Computed values

Rh2Sn2Sr (I4/mmm), (101) slab, 8.2 Å thick film; MS-PBEl; electronic density of states near the Fermi level (within about 0.2 eV) 0.478 states/eV per atom